## 3C-silicon carbide [F-43m], Ru$_\text{Si}$, charge state 0, 1×10²⁰ defects per cm³
HSE06 (partly with r2SCAN force constants) + T-matrix and Boltzmann transport results
remark: the same calculation in r2SCAN missed its lab check; may not be converged in the phonon mesh; from a small supercell, whose images affect the defect strongly
κ$_{L}$ (300 K, boundary MFP 20 nm): 31.6 W/m-K
κ$_{L}$ (300 K, boundary MFP 100 nm): 71.2 W/m-K
κ$_{L}$ (300 K, boundary MFP 1000 nm): 117 W/m-K

## the gas-phase reaction Al(CH3CH(CH3)O)(CH3)2 + Si(OH)(NH2)3 → Al(CH3CH(CH3)O)(OSi(NH2)3)(CH3) + CH4, second reactant: a molecular model of a silanol on nitride; surface modeled: silicon nitride
ωB97M-V//ωB97X-D3(BJ) results
remark: not checked against measurements
enthalpy of the singlet transition state relative to the separated reactants at 298 K: -31.1 kJ/mol

## rock salt titanium nitride, diffusion of Ti-site Re via Ti vacancies, path: the lowest for long-range travel
RPBE results
remark: a rival form or path lies close; not checked against measurements
pressure derivative of the migration barrier, dE_m/dP: 8.2 Å3
minimum ∂E$_{m}$/∂ε$_{biax}$ over orientations, (001) plane, tensile strain positive: -332 meV/%
strain derivative of the migration barrier for biaxial strain in the (001) plane (tensile positive), maximum over orientations: -143 meV/%
lower limit over orientations of the slope of hopping barrier versus tensile strain, uniaxial loading along [100]: -135 meV/%
max. dE_m/dε over orientations (uniaxial stress ∥ [100], tensile ε > 0): 19 meV/%

## monoclinic HfO2 [P21/c], As on O's site, on the O site with 4 Hf neighbours at a mean 2.20 Å, net spin 1 μB at charge +4 and 0 μB at charge +3
DFT (r2SCAN) results
remark: it has rearranged away from the named sites; one charge is never the lowest (negative U); such barriers missed their lab check, and real ones can be far lower
height of the crossing point above the initial-state minimum in the configuration coordinate diagram, electron capture at q = +4: 2.46 eV

## β-gallium oxide, N$_\text{O}$–N$_\text{O}$ pair, charge -1, spin 1/2, on the O site with 3 Ga at a mean 1.87 Å and the O site with 3 Ga at a mean 1.87 Å, about C2h symmetry, nucleus: Ga with 1 N at 1.85 Å and 3 O at 1.85 to 1.88 Å, 1.85 Å from the atom with the most spin, mean of 4 alike
DD-PBE0 on HSE06 geometries results
remark: this charge is never the stable one
⁶⁹Ga quadrupole coupling constant: -27.7 MHz
spin-up minus spin-down electron count in the atom's Voronoi cell: -0.001 electrons

## gas-phase negative ion formation via e⁻ + TaCl$_{2}$Br$_{3}$ → TaClBr$_{3}$ + Cl⁻
r2SCAN-D4//ωB97X-D3(BJ) results
remark: not checked against measurements
thermodynamic threshold energy at 0 K: 0.12 eV

## thermal ALD of TiAl on Al-terminated γ-TiAl(110) from Ti(CH3)Cl3, then Al(C2H5)3, doses: 10 Pa for 2 s then 100 Pa for 10 s, with 5 s purges
a mean-field microkinetic model on RPBE//rev-vdW-DF2 (worse than guessing on published processes) results
remark: this model missed its lab check; growth from the precursor alone may be false; the model has no sink for the precursor's carbon, so any that stays limits growth; saturation is unsure, as dense layers rebuild the surface; no growth of TiAl, with solid TiC favoured; that may be false, as this functional puts deposition too far uphill; the precursor alone deposits more if its residues can form a compound; not yet steady
net Al growth per cycle at 100 °C: 0.00 atoms/nm²
net Ti growth per cycle at 100 °C: 0.018 atoms/nm²

## bare (111) face of copper, reaction Ru(tmm)(CO)3 → Ru(CO)3* + tmm* (Ru(tmm)(CO)3 = tricarbonyl(trimethylenemethane)ruthenium) at a full inhibitor layer of hexanethiol (bound by HexSH → C6H13S* + ½ H2; 6.1 per nm²), less one molecule per cell,, 1.48 nm² supercell, gas pressure 10 Pa
transition-state theory on rev-vdW-DF2//r2SCAN+rVV10 results
remark: not checked against measurements; a surface atom is drawn up, over an unknown barrier; from a constrained structure, not a true saddle; the final products' energy is unknown; with estimated vibrations
log10 of the net rate per site in s⁻¹ at 150 °C, ignoring competing reactions: -45.0
log10 of the net rate per site in s⁻¹ at 250 °C, ignoring competing reactions: -36.5
log10 of the net rate per site in s⁻¹ at 350 °C, ignoring competing reactions: -30.7

## H-covered amorphous InGaZnO$_{4}$ (6.9 H/nm², initially bare), 1.16 nm² surface cell
r2SCAN+rVV10 results
remark: a rebuilt layer, which a real surface needn't reach; from a provisional projection; one patch of a glass that a learned potential made
⟨ICOHP⟩ of intact Zn–O back bonds, before modification, surface Zn sites taking up 1 added H: -2.02 eV
ICOHP_avg,after of retained Zn–O back bonds for surface Zn coordinated by 1 added H: -1.75 eV

## amorphous-phase In$_{2}$O$_{3}$, O atom (of a hydroxyl; neighbours In at 2.23 Å (which has 6 O), In at 2.28 Å (6 O), In at 2.29 Å (6 O); H at 0.986 Å; 0.99 Å from the defect) at interstitial H (charge +1; as a hydroxyl; nearest metals In at 2.9 Å, In at 2.9 Å, In at 2.9 Å, In at 3.1 Å and In at 3.1 Å)
LAK ΔSCF on r2SCAN geometries results
remark: a learned potential made the glass; without the cell's charged background, about 0.2 eV higher per unit of positive charge
O 1s binding energy relative to the average for oxygen in the defect-free film: 2.04 eV

## a-Si$_{3}$N$_{4}$ with an areal density of 4.3 per nm² for NH$_{2}$ and 4.3 per nm² for NH, reaction Mo(CO)6 → MoC6O6(NH2)* (in which the surface's Si-N bond parts, with what it took from the surface in brackets) at a full inhibitor layer of butyltrihydroxysilane (bound by Si(nBu)(OH)3 + NH2* → SiC4H11O3* + NH3; 3.4 per nm²), 1.16 nm² supercell, gas pressure 10 Pa
transition-state theory on ωB97M-V//r2SCAN+rVV10 results
remark: not checked against measurements; from a constrained structure, not a true saddle; its edge-sharing tetrahedra may be unusually reactive; one patch of a glass that a learned potential made; the final products' energy is unknown; the slab has a lower form; with estimated vibrations
log10 of the net rate per site in s⁻¹ at 150 °C, ignoring competing reactions: -47.0
log10 of the net rate per site in s⁻¹ at 250 °C, ignoring competing reactions: -38.1
log10 of the net rate per site in s⁻¹ at 350 °C, ignoring competing reactions: -32.0

## bond cleavage in Ta(NH$_{3}$)Br$_{2}$* yielding Ta(NH$_{2}$)Br$_{2}$* + H* on ε-TaN(10-11) terminated by N atoms
rev-vdW-DF2 results
remark: this method missed its lab check
reaction barrier measured from the adsorbed reactant: 0.93 eV

## AlHF$_{2}$* on Al/Co-terminated CoAl(110)
RPBE//rev-vdW-DF2 results
remark: the same calculation in rev-vdW-DF2 missed its lab check on binding energies
harmonic-oscillator adsorption free energy at 10 Pa, 200 °C: -0.79 eV
harmonic-oscillator adsorption free energy at 10 Pa, 300 °C: -0.54 eV
harmonic-oscillator adsorption free energy at 10 Pa, 400 °C: -0.29 eV

## free pair of neutral vanadium and nickel atoms, zero of energy at infinitely separated atoms, lowest electronic state obtained
scalar-relativistic Hartree-Fock results
remark: not checked against measurements
E$_{int}$ at R = 1.8 Å: 4.909 eV
E$_{int}$ at R = 2 Å: 2.747 eV

## the aqueous cleavage of the Ge-O bond of GeH3-OH by H3PO4, 3 further explicit waters, etchant at 1 mol/L, an alternative to the lowest path found, associative path
ωB97M-V/C-PCM//B3LYP-D4 results
remark: this method missed its lab check; rough, as a constrained structure stands in for a saddle; a structure keeps a stray imaginary mode
activation free energy at 25 °C (largest rise from the reactants or any earlier minimum): 63.9 kJ/mol

## alpha-quartz silica, B$_\text{Si}$–Sn$_\text{Si}$ pair, charge 0, spin 1/2, about C1 symmetry, nucleus: O with 2 Si at 1.60 to 1.61 Å, 4.34 Å from the atom with the most spin
PBEsol on HSE06 geometries results
¹⁷O A$_{iso}$: -0.31 MHz
anisotropic ¹⁷O hyperfine coupling constant b (A∥ = a + 2b): -5.18 MHz
oxygen-17 quadrupole coupling constant (QCC): -5.26 MHz
spin-up minus spin-down electron count in the atom's Voronoi cell: 0.030 electrons